First-principles data

Formula & Space group & Functional & Result \\
\hline
Y2Cu3GaAl4 & P-4m2 & DFT (r2SCAN) & electric field gradient V$_{zz}$ at Y 4.30 ×10²¹ V/m²; quadrupole asymmetry parameter for yttrium 0.48; electric field gradient V$_{zz}$ at Ga -4.45 ×10²¹ V/m²; quadrupole asymmetry parameter for gallium 0.00; magnitude of C$_{Q}$(Ga) 18.4 MHz; highest NQR transition frequency for Ga 9.20 MHz \\
MgXe$_{2}$ & P4/nmm & r2SCAN+rVV10 & electric field gradient V$_{zz}$ at Mg 1.40 ×10²¹ V/m²; quadrupole asymmetry parameter for magnesium 0.00; magnitude of C$_{Q}$(Mg) 6.73 MHz; highest NQR transition frequency for Mg 2.02 MHz \\
Sc3Rh4Sb & R-3m & DFT (r2SCAN) & electric field gradient V$_{zz}$ at Sb -3.36 ×10²¹ V/m²; quadrupole asymmetry parameter for antimony 0.00; magnitude of C$_{Q}$(Sb) 44.1 MHz; highest NQR transition frequency for Sb 13.2 MHz \\
intermetallic Ca$_{7}$Mg & I4/mmm & DFT (r2SCAN) & electric field gradient V$_{zz}$ at Mg 0.10 ×10²¹ V/m²; quadrupole asymmetry parameter for magnesium 0.00; magnitude of C$_{Q}$(Mg) 0.498 MHz; highest NQR transition frequency for Mg 0.150 MHz \\
Cs$_{5}$AgSb$_{2}$ (cesium silver antimonide) & R$\bar{3}$m & r2SCAN+rVV10 & electric field gradient V$_{zz}$ at Ag -20.6 ×10²¹ V/m²; quadrupole asymmetry parameter for silver 0.00; electric field gradient V$_{zz}$ at Sb 7.95 ×10²¹ V/m²; quadrupole asymmetry parameter for antimony 0.00; magnitude of C$_{Q}$(Sb) 104 MHz; highest NQR transition frequency for Sb 31.3 MHz \\
ZrCu$_{3}$Si$_{2}$ (zirconium copper silicide) & C2/m & DFT (r2SCAN) & electric field gradient V$_{zz}$ at Zr 2.56 ×10²¹ V/m²; quadrupole asymmetry parameter for zirconium 0.30; magnitude of C$_{Q}$(Zr) 10.9 MHz; highest NQR transition frequency for Zr 3.21 MHz \\
C7H5CaNO5 & P21/c & r2SCAN+rVV10 & electric field gradient V$_{zz}$ at Ca -1.48 ×10²¹ V/m²; quadrupole asymmetry parameter for calcium 0.49; magnitude of C$_{Q}$(Ca) 1.46 MHz; highest NQR transition frequency for Ca 0.304 MHz; electric field gradient V$_{zz}$ at N -8.71 ×10²¹ V/m²; quadrupole asymmetry parameter for nitrogen 0.25 \\
intermetallic BaRh$_{2}$Bi$_{2}$ & Fddd & r2SCAN+rVV10 & electric field gradient V$_{zz}$ at Ba -9.51 ×10²¹ V/m²; quadrupole asymmetry parameter for barium 0.09; magnitude of C$_{Q}$(Ba) 54.3 MHz; highest NQR transition frequency for Ba 27.2 MHz; electric field gradient V$_{zz}$ at Rh 3.26 ×10²¹ V/m²; quadrupole asymmetry parameter for rhodium 0.63 \\
Y3Mg3PdCuGa & P-6 & DFT (r2SCAN) & electric field gradient V$_{zz}$ at Pd 10.0 ×10²¹ V/m²; quadrupole asymmetry parameter for palladium 0.00; magnitude of C$_{Q}$(Pd) 160 MHz; highest NQR transition frequency for Pd 47.9 MHz; electric field gradient V$_{zz}$ at Cu 1.67 ×10²¹ V/m²; quadrupole asymmetry parameter for copper 0.00 \\
Zr8C3N3S2 & P-3m1 & DFT (r2SCAN) & electric field gradient V$_{zz}$ at S 3.59 ×10²¹ V/m²; quadrupole asymmetry parameter for sulfur 0.00; magnitude of C$_{Q}$(S) 6.03 MHz; highest NQR transition frequency for S 3.02 MHz \\
CaAgBiTe$_{3}$ (calcium silver bismuth telluride) & P2$_{1}$/m & r2SCAN+rVV10 & electric field gradient V$_{zz}$ at Ag 2.56 ×10²¹ V/m²; quadrupole asymmetry parameter for silver 0.11; electric field gradient V$_{zz}$ at Ca 0.95 ×10²¹ V/m²; quadrupole asymmetry parameter for calcium 0.88; magnitude of C$_{Q}$(Ca) 0.938 MHz; highest NQR transition frequency for Ca 0.184 MHz \\
Y2GeO5 & Pnma & DFT (r2SCAN) & electric field gradient V$_{zz}$ at Ge 7.85 ×10²¹ V/m²; quadrupole asymmetry parameter for germanium 0.66; magnitude of C$_{Q}$(Ge) 37.2 MHz; highest NQR transition frequency for Ge 5.98 MHz \\
intermetallic Y$_{2}$Pd$_{4}$Al$_{3}$ & Cmce & DFT (r2SCAN) & electric field gradient V$_{zz}$ at Y 3.32 ×10²¹ V/m²; quadrupole asymmetry parameter for yttrium 0.06 \\
YbHgF$_{4}$ (ytterbium mercury fluoride) & P4/mmm & DFT (r2SCAN) & electric field gradient V$_{zz}$ at F -0.86 ×10²¹ V/m²; quadrupole asymmetry parameter for fluorine 0.02 \\
Gd3MnB7 & Cmcm & DFT (r2SCAN) & electric field gradient V$_{zz}$ at Mn 4.26 ×10²¹ V/m²; quadrupole asymmetry parameter for manganese 0.14; magnitude of C$_{Q}$(Mn) 34.0 MHz; highest NQR transition frequency for Mn 10.2 MHz \\
intermetallic Pd$_{5}$AuSn$_{3}$ & P6$_{3}$/mcm & DFT (r2SCAN) & electric field gradient V$_{zz}$ at Sn 11.8 ×10²¹ V/m²; quadrupole asymmetry parameter for tin 0.25 \\